DFT results

bare Mo(110), Cl atom (in ClH2Si; bonded to Si) of the adsorbed product of the step SiH2Cl2 → SiH2Cl* + Cl*, coverage 0.89 per nm² | RPBE ΔSCF on r²SCAN+rVV10 geometries (remark: its lab check passed, but had no case like this; the product may have lower forms) | Cl 2p3/2 XPS peak position on a Fermi-referenced binding-energy scale calibrated with one measured line: 199.31 eV
Si(100)-(2×1) slab with one NH₂ at the same end of every dimer in a row and one H at the opposite end, Cl atom (in ClMoO2; bonded to Mo) of the adsorbed product of the step N-H* + MoO2Cl2 → N-MoO2Cl* + HCl, coverage 0.85 per nm² | PBEsol ΔSCF on r²SCAN+rVV10 geometries (remark: its lab check passed, but had no case like this; the product may have lower forms; less sure, as electrons probably drifted into a level that the hole pulls down) | Cl 2p3/2 core ionization energy (relative to the vacuum level of the surface with no adsorbate, calibrated using one experimental peak): 203.62 eV
NH₂/NH-terminated a-Si₃N₄ (4.3 NH₂ nm⁻², 4.3 NH nm⁻²), Cl atom (bonded to Cl, and to N of the surface) of intact adsorbed Cl2, coverage 0.86 per nm² | PBEsol ΔSCF on r²SCAN+rVV10 geometries (remark: its lab check passed, but had no case like this; one small patch, and a learned potential made the glass; the surface is metastable, as it has a lower form; less sure, as electrons probably drifted into a level that the hole pulls down) | Cl 2p3/2 core ionization energy (relative to the vacuum level of the surface with no adsorbate, calibrated using one experimental peak): 203.59 eV
bare (111)-oriented iridium surface, Cl atom (bonded to 3 Ir of the surface) of reacted SiMe2Cl2 (split into C2H6ClSi (on Ir) and Cl (on Ir)), coverage 0.98 per nm² | PBEsol ΔSCF on r²SCAN+rVV10 geometries (remark: its lab check passed, but had no case like this; other products may be lower) | Cl 2p3/2 XPS peak position on a Fermi-referenced binding-energy scale calibrated with one measured line: 198.92 eV